Computed values

Formula & Symmetry & System & Method & Nearest-neighbor distance averaged over all atoms [Å] & Height difference between the highest and lowest nuclei in the film [Å] & Minimum interatomic distance [Å] \\
\hline
Ag2AuIn & P3m1 & (11-20) surface, 9.0 Å film & r2SCAN meta-GGA & 2.797 & 8.616 & 2.736 \\
Ti$_2$ZnAl(1 1 0) & P4/mmm & thickness t = 5.9 Å & r2SCAN meta-GGA & 2.747 & 4.041 & 2.689 \\